PET-MAD-S 1.6+D3(BJ) (machine-learned potential) gives Te-I (under biaxial strain of -1.5% in the (10-10) plane) a lowest optical-branch frequency at the BZ center (negative for an imaginary mode) of 87.49 cm⁻¹.

PET-MAD-S 1.6 (machine-learned potential) predicts that orthorhombic ordered Hf0.25Zr0.25Ti0.5Si in No. 47 has a lowest optical-branch frequency at the BZ center (negative for an imaginary mode) of -56.16 cm⁻¹.

CHGNet 0.3.0 (machine-learned potential) gives matlockite-type BaFCl in No. 129 (fixed BaFBr cell) a lowest optical-branch frequency at the BZ center (negative for an imaginary mode) of 65.73 cm⁻¹.

DFT-PBEsol predicts that cubic perovskite CaZrO3 (at 4.5 GPa) has a lowest optical-branch frequency at the BZ center (negative for an imaginary mode) of -185.7 cm⁻¹.

SevenNet-0 (machine-learned potential) predicts that Cu2AlGaO4 in P-3m1 has a lowest optical-branch frequency at the BZ center (negative for an imaginary mode) of 51.20 cm⁻¹.

PET-OMat-S (machine-learned potential) gives IrCo2Ni in Pmm2 a lowest optical-branch frequency at the BZ center (negative for an imaginary mode) of 119.4 cm⁻¹.

MACE-MPA-0 (machine-learned potential) predicts that hexagonal AlB2 in No. 191 has a lowest optical-branch frequency at the BZ center (negative for an imaginary mode) of 245.0 cm⁻¹.

vdW-DF-cx gives tetragonal ordered InAs0.5Sb0.5 in No. 115 a lowest optical-branch frequency at the BZ center (negative for an imaginary mode) of 39.66 cm⁻¹.

rev-vdW-DF2 gives alpha-GeS (under biaxial strain of +2.4% in the (100) plane) a lowest optical-branch frequency at the BZ center (negative for an imaginary mode) of 46.93 cm⁻¹.

PET-OMat-S (machine-learned potential) gives cubic Co2P in No. 225 (under biaxial strain of +2.25% in the (001) plane) a lowest optical-branch frequency at the BZ center (negative for an imaginary mode) of 259.0 cm⁻¹.

DFT-PBEsol predicts that rhombohedral BiOF in No. 166 has a lowest optical-branch frequency at the BZ center (negative for an imaginary mode) of 63.21 cm⁻¹, a direction-averaged optical dielectric constant of 4.757, a direction-averaged n(0) of 2.181 and a birefringence Δn (n_e − n_o) of -0.174. Experimentally, BiOF (zavaritskite, P4/nmm) has a refractive index of 2.213 (at 589 nm).

GFN1-xTB (tight binding) gives trigonal ordered In0.5Ga0.5N in No. 156 a lowest optical-branch frequency at the BZ center (negative for an imaginary mode) of 78.77 cm⁻¹.

SevenNet-l3i5 (machine-learned potential) predicts that trigonal SnSi2Ge3 in No. 156 (uniaxial strain ε = +1% along [0001]) has a lowest optical-branch frequency at the BZ center (negative for an imaginary mode) of 52.76 cm⁻¹.

r²SCAN+rVV10 predicts that 1T-TiSe2 in No. 164 has a lowest optical-branch frequency at the BZ center (negative for an imaginary mode) of 133.6 cm⁻¹.

DFT-PBEsol gives trigonal BaGa2H2 in No. 164 (uniaxial strain ε = +1.5% along [0001]) a lowest optical-branch frequency at the BZ center (negative for an imaginary mode) of 98.80 cm⁻¹.

MACE-MPA-0 (machine-learned potential) predicts that tetragonal YSc3GaN5 in No. 107 has a lowest optical-branch frequency at the BZ center (negative for an imaginary mode) of -198.2 cm⁻¹.

PET-OMAD-S (machine-learned potential) predicts that ZrTaC2 in P4/mmm (+6.75% shear strain between [001] and [110]) has a lowest optical-branch frequency at the BZ center (negative for an imaginary mode) of 174.6 cm⁻¹.

DFT-PBE gives AuCu3-type ScIn3 in No. 221 a lowest optical-branch frequency at the BZ center (negative for an imaginary mode) of 84.41 cm⁻¹.

MACE-MPA-0 (machine-learned potential) gives orthorhombic OsFe5Pt2 in No. 65 a lowest optical-branch frequency at the BZ center (negative for an imaginary mode) of 72.74 cm⁻¹.

MEAM (force field) gives monoclinic Fe5Ni in No. 12 a lowest optical-branch frequency at the BZ center (negative for an imaginary mode) of 99.74 cm⁻¹.

SevenNet-0 (machine-learned potential) gives tetragonal Sn2Zn3As2O2 in No. 139 a lowest optical-branch frequency at the BZ center (negative for an imaginary mode) of -194.4 cm⁻¹.

DFT-PBE predicts that CaMgH4 in P21/m (-0.75% biaxial strain in the (010) plane) has a lowest optical-branch frequency at the BZ center (negative for an imaginary mode) of 108.1 cm⁻¹.

PET-OMat-S (machine-learned potential) gives AlN (+2% strain along [0001], no Poisson relaxation) a lowest optical-branch frequency at the BZ center (negative for an imaginary mode) of 234.8 cm⁻¹.

DFT (LDA) predicts that trigonal MgCd2S2Se in No. 156 (under biaxial strain of -2.4% in the (11-20) plane) has a lowest optical-branch frequency at the BZ center (negative for an imaginary mode) of 30.77 cm⁻¹.